Within r²SCAN, BaRhInSn [R3m] is found to have a 400–700 nm absorption cross section per volume of a sphere in water in the small-particle limit of 25 μm²/μm³ and a 700–1350 nm absorption cross section per volume of a sphere in water in the small-particle limit of 9.1 μm²/μm³.